We ran GFN1-xTB (tight binding) on the neutral niobium vacancy (V_Nb) in a sheet of NbWS3Se (36 atoms per supercell) and found that its density of states within about 0.4 eV of the Fermi level is 0.559 states/eV per atom.